Q: What does PBE0-D3(BJ) give for gaseous Zn(acac)2(NHMe2) (acac: acetylacetonato)?
A: The permanent dipole moment is 2.21 D, the orbital energy of the HOMO is -6.18 eV, the computed frontier orbital energy gap is 5.43 eV, the vibrational zero-point energy is 841.3 kJ mol⁻¹, the standard-state entropy at 298 K is 681 J/(mol K) and the harmonic frequency of the strongest IR band is 1659 cm^-1.

Task: estimate the optB88-vdW//r2SCAN+rVV10 result for the reaction [I]* + Hf(NMe2)4 → NMe2* + [I]Hf(NMe2)3 (Hf(NMe2)4 = tetrakis(dimethylamido)hafnium) at a full inhibitor layer of iodoethane (bound by EtI → C2H5* + I*; 1.7 per nm²) on amorphous HfO$_{2}$ with 6.7 OH per 100 Å² of surface (1.19 nm² of surface per supercell) (remark: not checked against measurements; from a constrained structure, not a true saddle; one patch of a glass that a learned potential made; the constraint may raise the top).
Answer: transition-state energy relative to the separated reactants -0.63 eV

Task: estimate the r2SCAN result for polar orthorhombic (Pca21) Hf0.5Zr0.5O2 with La on 6.25% of the cation sites, Ti on 3.12% of the cation sites and compensating vacancies on 1.56% of the O sites (stress-free, one quasi-random Zr15Hf14La2TiO63 cell, uniform polarization reversal through the tetragonal structure) (remark: not checked against measurements).
Answer: energy barrier for polarization reversal 31.2 meV per formula unit, energy of the switched state referenced to the as-built state, dopants staying on the same sites 8.0 meV per formula unit and P$_{s}$ along c (ΔP/2) 45.3 μC/cm²

Q: What does r2SCAN+rVV10//rev-vdW-DF2 give for the reaction Al(C$_{2}$H$_{5}$)$_{2}$* + TiCl$_{4}$* → Al(C$_{2}$H$_{5}$)$_{2}$Cl* + TiCl$_{3}$* on the Al-terminated Al$_{3}$Ti(110) surface (remark: the same calculation in rev-vdW-DF2 missed its lab check; may include the slab's own magnetism)?
A: The reaction barrier referenced to the separately adsorbed reactants is 0.53 eV.

Task: estimate the r2SCAN-D4/SMD//B3LYP-D4 result for the aqueous reaction with reactants CH$_{3}$C(O)OOH and Ge(OH)(GeH$_{3}$)$_{3}$ and products CH$_{3}$COOH and Ge(OH)(GeH$_{3}$)$_{2}$(OGeH$_{3}$) (solutes in molecular (undissociated) form, 1 M in pure water, implicit solvation only) (remark: checked against only a few measurements).
Answer: reaction free energy at 25 °C -351.0 kJ mol⁻¹

Q: What does PBE0-D3(BJ)//ωB97X-D3(BJ) give for the process MoH$_{2}$Cl$_{4}$(g) + e⁻ → MoHCl$_{4}$(g) + H⁺(g) + 2e⁻ (remark: not checked against measurements; the neutral has a lower form)?
A: The 0 K thermochemical threshold energy is 15.04 eV.

Q: What does ωB97X-D3(BJ) give for gaseous SnCl3(OH) (name: trichloro(hydroxo)tin)?
A: The q$_{Hirshfeld}$(Sn) is 0.63 e, the lowest net atomic charge on Cl from Hirshfeld population analysis is -0.16 e, the highest Hirshfeld charge on any Cl atom is -0.14 e and the sum of Hirshfeld atomic charges over the OH ligand is -0.18 e.

Task: estimate the r2SCAN result for N on O's site next to a vacancy of O in beta-Ga2O3 (space group C2/m) (charge -1, at a 4-fold site of O and a 3-fold site of O, C1 symmetry, local vibrational mode: the only one, mainly a stretch of Ga-N) (remark: its lab check passed, but had no case like this; may lie within the host's longitudinal optical band).
Answer: mode frequency (harmonic) 850 cm^-1, harmonic LVM frequency (defect nitrogen as ¹⁵N instead of ¹⁴N) 830 cm^-1 and harmonic vibrational wavenumber after ¹⁶O → ¹⁸O isotopic substitution of one O atom near the defect 845 cm^-1

Q: What does PBE0-D3(BJ)//ωB97X-D3(BJ) give for gaseous FeCp(CO)2 (name: dicarbonyl(cyclopentadienyl)iron) (remark: not checked against measurements; the double hybrid and the other functionals disagree)?
A: The vertical EA is 0.68 eV, the adiabatic electron affinity (AEA) is 1.12 eV and the VDE (anion) is 1.29 eV.

Task: estimate the r2SCAN ΔSCF on r2SCAN+rVV10 geometries result for a C atom (in C9H24HfN3; bonded to 2 H, N and C; one of 3 alike) of the adsorbed product of the step O-H* + Hf(NEtMe)4 → O-Hf(NEtMe)3* + HNEtMe on silanol-terminated SiO$_{2}$ (α-cristobalite, (101) face) with 4.9 single ≡Si–OH sites per nm² (0.61 nm⁻² coverage) (remark: not checked against measurements; the product may have lower forms).
Answer: carbon 1s core-electron binding energy shift (ΔCEBE) from C bonded to 2 H, N and C in gaseous tetrakis(ethylmethylamino)hafnium -0.01 eV, initial-state part of the C 1s shift (relative to C bonded to 2 H, N and C in gaseous Hf(NEtMe)4) 0.49 eV and final-state (screening) part of the C 1s shift (relative to C bonded to 2 H, N and C in gaseous Hf(NEtMe)4) -0.50 eV

Task: estimate the LDA on rescaled PBEsol geometries result for the (153) surface of CoSi2 (fluorite structure, unreconstructed, terrace ending in a whole Si-Co-Si layer, vicinal to (111), lowest-energy edge termination in PBEsol at midway chemical potentials, whose least coordinated atom is Si with 5 neighbours, with 1 more Si atom per period than the crystal and its terraces would have) (remark: not checked against measurements).
Answer: surface energy σ (chemical potentials midway between the pure elements' limits) 2.17 J m⁻²

Q: What does r2SCAN+rVV10//rev-vdW-DF2 give for the sublimation 1/2 Zr2(NMe2)6I2(s) → ZrC6H18IN3(g) (molecular solid, space group: P$\bar{1}$, formula units per primitive cell: 2) (remark: the same calculation in rev-vdW-DF2 missed its lab check on differences between like compounds)?
A: The magnitude of the static lattice energy (vibrations neglected) is 135.2 kJ mol⁻¹ and the estimated sublimation enthalpy ΔH$_{sub}$ at 298 K (static ΔE$_{sub}$ − 2RT) is 130.2 kJ mol⁻¹.

Q: What does HSE06 on r2SCAN geometries give for an O atom (bonded to 1 In, 1 Ga and 1 Zn; 2.94 Å from the defect) at an O vacancy (charge 0; the missing O was bonded to 2 In and 2 Zn; nearest metals Zn at 1.6 Å, In at 1.9 Å, In at 2.2 Å, Zn at 2.4 Å and In at 3.5 Å) in amorphous In-Ga-Zn oxide (In:Ga:Zn = 2:1:1) (remark: such values missed their lab check; a learned potential made the glass)?
A: The electric quadrupole coupling constant C_Q of the O-17 nucleus is 5.09 MHz.

Q: What does r2SCAN give for polar orthorhombic ZrO$_{2}$ (space group 29) with cation-site Sr at 3.12% and compensating O vacancies on 1.56% of the O sublattice (in-plane lattice fixed to the polar phase's (111) plane at -3% biaxial strain, most stable orientation of this phase, one Zr$_{31}$SrO$_{63}$ special quasirandom structure) (remark: not checked against measurements)?
A: The relative energy (polar Pca2_1 film = 0) is -0.4 meV per formula unit.

Q: What does r2SCAN + Boltzmann transport with a constant mean free path give for AuCu3-type YTl$_{3}$ (space group Pm$\bar{3}$m) (DFT-r2SCAN optimised crystal structure) (remark: not checked against measurements)?
A: The transverse ordinary magnetoresistance Δρ/ρ$_{0}$ (three-axis mean, B × mean free path = 100 T·nm) is 3.5 %, the transverse ordinary magnetoresistance Δρ/ρ$_{0}$ (three-axis mean, B × mean free path = 1000 T·nm) is 55 %, the longitudinal orbital MR (three-axis average, field × mean free path = 100 T nm) is 1.9 % and the longitudinal orbital MR (three-axis average, field × mean free path = 1000 T nm) is 29 %.

Q: What does RPBE//rev-vdW-DF2 give for the reaction Ru(tmm)(CO)3* → Ru(CH2C(CH)CH2)(CO)3* + H* on Ru(10-15) (tmm: trimethylenemethane) (remark: it probably has a faster way to split)?
A: The E$_{TS}$ − E$_{IS}$, with the adsorbed reactant as initial state is 0.84 eV and the apparent activation barrier, referenced to the gas-phase reactant is -1.39 eV.

Task: estimate the PW6B95-D3(BJ)//ωB97X-D3(BJ) result for the gas-phase ligand exchange AlH(CH3)2 + Zn(C2H5)2 → Al(C2H5)(CH3)2 + ZnH(C2H5) (remark: not checked against measurements).
Answer: heat of reaction ΔH at 298 K -18.4 kJ mol⁻¹

Q: What does PBEsol ΔSCF on r2SCAN+rVV10 geometries give for a C atom (bonded to H and 2 C, and to Co of the surface; C-C 1.43 to 1.44 Å, C-surface Co 2.39 Å) of intact adsorbed aniline on bare Co(0001) surface (1.19 nm⁻² coverage) (remark: not checked against measurements)?
A: The shift in carbon 1s binding energy, after addition of the substrate's work function before adsorption, from that of carbon bonded to H and 2 C in aniline vapour (1.39 and 1.39 Å from its non-hydrogen neighbours) is -0.20 eV.

Task: estimate the RPBE//rev-vdW-DF2 result for the reaction RhH(CO)4* → RhH(CO)3* + CO* on Rh(111) (remark: the barrier may be far too high, as the path may not begin at the reactant's lowest pose; it probably has a faster way to split).
Answer: apparent activation barrier, referenced to the gas-phase reactant -1.79 eV

Q: What does PBE0-D3(BJ)/SMD//B3LYP-D4 give for the aqueous oxidation of the Si-H bond of Si(BH3⁻)(SiH3)(OH)-H (a cluster model of silicon with boron) by HO2⁻ (3 extra explicit H2O, [etchant] = 1 M, multistep oxidation pathway) (remark: this method missed its lab check; continuum solvation is poor at so high a charge)?
A: The Gibbs free energy barrier at 25 °C (largest rise from the reactants or any preceding minimum) is 84.5 kJ mol⁻¹ and the log10 k (Eyring, per bond, k in s⁻¹, 25 °C, 1 M etchant) is -2.0.

Task: estimate the RPBE result for F at the coherent interface of Ir(111) with Ru(0001) (one solute atom per 0.77 nm², matched at 1:1 surface cells, rotated by 0°, Ru strained by 0.5% and 0.5%) (remark: not checked against measurements; an idealized interface, with no sites tried inside the Ru).
Answer: solute segregation energy to the lowest-energy site from a substitutional site in bulk Ir (negative if bound) -0.30 eV

Q: What does r2SCAN+rVV10 give for bilayer SnSe$_{2}$ (antiparallel, AbC AcB stacking) (layers pressed together at 1 GPa, registry given from bottom to top, anions as capital letters) (remark: not checked against measurements)?
A: The interlayer gap Δz between the interfacial atomic planes is 2.928 angstrom, the electrostatic potential difference (vacuum above minus vacuum below) is 25.5 mV, the ω$_{shear}$ (rigid layers) is 19.9 cm^-1, the interlayer breathing mode frequency in the rigid-layer approximation is 32.4 cm^-1, the avg. ESP at upper-layer atoms minus avg. ESP at lower-layer atoms is 28.0 mV and the transferred electron density Δn (bottom layer → top layer) is -0.71 ×10¹² cm⁻².

Task: estimate the a mean-field microkinetic model on rev-vdW-DF2 (worse than guessing on published processes) result for thermal-mode ALD Ir on Ir(111) (precursor: Ir(CH$_{2}$CHCH$_{2}$)$_{3}$, co-reactant: HCOOH) (doses: 10 Pa for 2 s then 100 Pa for 10 s, with 5 s purges) (remark: this model missed its lab check; the precursor already loosens a ligand as it lands; the model has no sink for the precursor's carbon, so any that stays limits growth; no growth of Ir, with solid C favoured; that may be false, as this functional puts deposition too far uphill).
Answer: net growth per cycle (GPC) of Ir at 100 °C 0.00 atoms/nm² and net growth per cycle (GPC) of Ir at 200 °C 0.11 atoms/nm²

Q: What does RPBE//r2SCAN+rVV10 give for the etch step *Al + *NH2 + HF(g) + HF(g) → *Al-F + HF(g) + NH3(g) (HF turning NH2 into NH3, with a second HF as the proton's relay) on AlN(0001) surface with three quarters of its outermost Al atoms capped by NH$_{2}$ and the remainder by NH$_{3}$ (simulation box with 1.00 nm² in-plane area) (remark: not checked against measurements; a higher saddle may lie on the way; the polar slab has an unscreened field; the saddle covers only a later part of the step)?
A: The activation energy barrier with the start of the path taken as zero is 2.12 eV and the transition-state energy relative to the separated reactants is 1.14 eV.